Within r²SCAN, Ti4NbAl (P21/m, monoclinic) is found to have a shear modulus μ of 49.2 GPa and a Young's modulus of 130 GPa.
Within r²SCAN, Co3Zn (Pm-3m, cubic) is found to have a shear modulus μ of 64 GPa and a Young's modulus of 171 GPa.